Computed values

DFT-r2SCAN gives Fe5V3 (space group R32, rhombohedral) (at the lattice parameters of Mn3Fe5) (remark: doubtful) a DOS near EF (about ±0.2 eV) of 0.571 states/eV per atom.
PET-OMat-S (machine-learned potential) predicts that GaIn4P4As (space group Imm2, orthorhombic) has a bulk modulus of 59 GPa.
DFT-r2SCAN predicts that InZnBa4 (space group P4/mmm, tetragonal) has an electron-phonon resistivity at 300 K of 49 μΩ-cm.
DFT-r2SCAN gives FrBrCl (space group C2/m, monoclinic) (under 3 GPa) (remark: without LO-TO splitting) a highest optical phonon frequency at Γ of 256 cm⁻¹.